First-principles data

| Formula | System | Theory | B-C distance at the transition state (a bond that the reaction forms) [Å] | C-C distance at the transition state (a bond that the reaction forms) [Å] | B-C distance at the transition state (a bond that the reaction breaks) [Å] | Lower bound on the transition state's imaginary frequency [cm-1] |
|---|---|---|---|---|---|---|
| otherwise H-passivated C(111) diamond surface | reaction B(CH3)3(g) → B(CH3)2* + CH3* (dissociative adsorption) at two neighbouring top atoms (bare C and bare C), 0.88 nm² cell | r²SCAN+rVV10 | 1.75 | 2.20 | 1.80 | 459 |